Calculated properties

With MACE-MPA-0+D3(BJ) (machine-learned potential), we obtain for Zr2PtS3Se3 in R3, No. 146 a formation energy from the elements of -1.03 eV per atom.

With rev-vdW-DF2, we obtain for HfO3 in Cmcm, No. 63 ((010) biaxial strain, ε = +1%) a median optical transition energy of 9.041 eV, an E(ε) − E(0) of 2.120 meV per atom and an average in-plane stress (tensile positive) of 3.191 GPa.

Calculations on CuNi3O in Pm-3m, No. 221 with PET-OMat-S (machine-learned potential) (remark: without LO-TO splitting) yield a highest Γ-point phonon frequency of 565 cm^-1.

With HSE06, we obtain for Sn2Hg2Ag4SeS3Te4 in Cm, No. 8 (2 GPa) a computed band gap E_g of 0.80 eV.